An O atom (bonded to 1 In and 2 Ga; 2.68 Å from the defect) at interstitial H (charge -1; as a hydroxyl; nearest metals Ga at 2.5 Å, Zn at 2.5 Å, In at 2.6 Å, In at 2.6 Å and Zn at 3.3 Å) in amorphous InGaZnO4 (cooled at 3 K/ps) was studied in r²SCAN (remark: such values missed their lab check; a learned potential made the glass; it may ionize in a larger cell; metals trap two of the electrons, and in HSE06 such forms are almost never as stable as charge +1), where its ¹⁷O quadrupole coupling C_Q (eQV_zz/h) equals 5.64 MHz and its quadrupole asymmetry parameter η equals 0.54.